Simulation summary

With B3LYP-D4/C-PCM, we obtain for the first transition state in SiO₂ etching by aqueous H₃PO₄ with H₃O⁺, modeled as Si-O bond breaking in the Si(OH)₃-OSi(OH)₃ cluster (3 further explicit waters, etchant at 1 mol/L, its parts already together, associative path; at this point: Si-O forms and H transfer) a Si–O distance to the leaving group of 1.636 Å, an absolute value of the imaginary frequency of 165 cm^-1, a Si···O distance for the bond being formed of 2.244 Å and a bond angle between the attacking and departing groups of 84 deg.

Calculations on the transition state of the gas-phase ligand exchange Ir(acac)(CO)2 + SiH(CH3)3 → IrH(CO)2 + Si(CH3)3(OC(CH3)(CHC(CH3)(O))) (singlet path, step 2 of 2; acac: acetylacetonate) with ωB97X-D3(BJ) yield a r_Si–O (bond formed during the reaction) of 1.87 Å and a MBO(Si–O) for the bond formed during the reaction of 0.62.

With B3LYP-D4/C-PCM, we obtain for the first transition state in the aqueous cleavage of the Si-O bond of SiH2(OH)-OSiH3 (a cluster model of hydrogen silsesquioxane) by OH⁻ (3 further explicit waters, etchant at 1 mol/L, associative path; at this point: Si-O forms and 2 H transfers) a Si–O distance to the leaving group of 1.706 Å, an absolute value of the imaginary frequency of 793 cm^-1, a Si···O distance for the bond being formed of 2.281 Å and a bond angle between the attacking and departing groups of 176 deg.

Calculations on the second transition state in the aqueous cleavage of the Si-O bond of SiH(OH)2-OSiH3 (a cluster model of hydrogen silsesquioxane) by H3PO4 (3 further explicit waters, etchant at 1 mol/L, associative path; at this point: H transfer) with B3LYP-D4/C-PCM yield a Si–O distance to the leaving group of 1.849 Å and an absolute value of the imaginary frequency of 470 cm^-1.

Calculations on the SiF₃-OSiH₃ cluster model of SiO₂ at the second transition state of Si–O bond hydrolysis by liquid water (3 further explicit waters, in pure water, associative path; at this point: H transfer) with B3LYP-D4/C-PCM yield a Si–O distance to the leaving group of 1.652 Å and an absolute value of the imaginary frequency of 432 cm^-1.

Calculations on the fifth intermediate in the aqueous cleavage of the Si-O bond of SiF3-OSi(OH)3 (a cluster model of SiO2) by HO2⁻ (keeping its O-O bond) (3 further explicit waters, etchant at 1 mol/L, associative path; at this point: adduct) with B3LYP-D4/C-PCM yield a Si–O distance to the leaving group of 1.932 Å.

Calculations on the gas-phase transition state leading from Si(OCH₃)₃(CH₂CH₂CH₃) + C₆H₅OH to Si(OCH₃)₂(OC₆H₅)(CH₂CH₂CH₃) + CH₃OH (singlet path; second reactant: a molecular model of a phenolic hydroxyl; surface modeled: an oxidised carbon mask, or a resist) with ωB97X-D3(BJ) yield an interatomic distance R(Si-O) of the cleaving bond of 1.82 Å, a MBO of the breaking Si–O bond of 0.75, an interatomic distance R(H-O) of the cleaving bond of 1.43 Å, a MBO of the breaking H–O bond of 0.23, an incipient Si–O bond distance of 2.02 Å and a Mayer bond order of the forming Si-O bond of 0.56.

With B3LYP-D4/C-PCM, we obtain for the third transition state in the aqueous cleavage of the Si-O bond of SiF2-O in the ring SiF2O(SiH2O)2 (a cluster model of strained SiO2) by H3PO4 (3 further explicit waters, etchant at 1 mol/L, associative path; at this point: Si-O breaks) a Si–O distance to the leaving group of 2.103 Å and an absolute value of the imaginary frequency of 62 cm^-1.

With B3LYP-D4/C-PCM, we obtain for the fourth transition state in the aqueous cleavage of the Si-O bond of SiF3-OB(OH)2 (a cluster model of borosilicate glass) by H3PO4 (3 further explicit waters, etchant at 1 mol/L, associative path; at this point: H transfer) a Si–O distance to the leaving group of 2.008 Å and an absolute value of the imaginary frequency of 476 cm^-1.

Calculations on the fourth transition state in the aqueous cleavage of the Si-O bond of Si(OH)3-OGe(OH)3 (a cluster model of SiGe's oxide) by water (helped by H3PO4) (3 further explicit waters, etchant at 1 mol/L, associative path; at this point: Si-O breaks) with B3LYP-D4/C-PCM yield a Si–O distance to the leaving group of 2.218 Å and an absolute value of the imaginary frequency of 120 cm^-1.

Calculations on transition state 3 in the aqueous-phase Si–O scission of the SiO₂ model cluster Si(OH)F₂-OSiH₃ by H₃PO₄ (3 further explicit waters, etchant at 1 mol/L, associative path; at this point: Si-O breaks) with B3LYP-D4/C-PCM yield a Si–O distance to the leaving group of 2.300 Å and an absolute value of the imaginary frequency of 159 cm^-1.

Calculations on the second transition state in the aqueous cleavage of the Si-O bond of SiF3-OSiH3 (a cluster model of SiO2) by OH⁻ with N(CH3)4⁺ (3 further explicit waters, etchant at 1 mol/L, its parts already together, associative path; at this point: Si-O forms) with B3LYP-D4/C-PCM yield a Si–O distance to the leaving group of 1.697 Å, an absolute value of the imaginary frequency of 59 cm^-1, a Si···O distance for the bond being formed of 3.117 Å and a bond angle between the attacking and departing groups of 83 deg.

Calculations on the intermediate that forms when the F⁻ ion cleaves the Si–O bond of an aqueous Si(OH)₃-OSi(OH)₃ cluster representing SiO₂ (6 further explicit waters, etchant at 1 mol/L, associative path; at this point: adduct) with B3LYP-D4/C-PCM yield a Si–O distance to the leaving group of 1.663 Å, a silicon–fluorine distance in the new bond of 1.795 Å and an angle of the new bond relative to the bond to the leaving group of 89 deg.

Calculations on the second transition state in the aqueous cleavage of the Si-O bond of Si(OSiH3)(OH)F-OSiH3 (a cluster model of SiO2) by F⁻ (3 further explicit waters, etchant at 1 mol/L, associative path; at this point: Si-O breaks) with B3LYP-D4/C-PCM yield a Si–O distance to the leaving group of 2.722 Å and an absolute value of the imaginary frequency of 74 cm^-1.

With B3LYP-D4/C-PCM, we obtain for the fourth transition state in the aqueous cleavage of the Si-O bond of Si(OH)2-O in the ring Si(OH)2O(Si(OH)2O)3 (a cluster model of SiO2) by HF2⁻ (3 further explicit waters, etchant at 1 mol/L, associative path; at this point: Si-O breaks) a Si–O distance to the leaving group of 2.200 Å and an absolute value of the imaginary frequency of 102 cm^-1.

Calculations on the first intermediate in the aqueous cleavage of the Si-O bond of SiF3-OSi(OH)3 (a cluster model of SiO2) by water (helped by NH3) (3 further explicit waters, etchant at 1 mol/L, associative path; at this point: adduct) with B3LYP-D4/C-PCM yield a Si–O distance to the leaving group of 1.619 Å.